Compound & Symmetry & Functional & Mean atomic volume [Å^3/atom] \\
\hline
HfCoSi & Pnma & PBEsol & 14 \\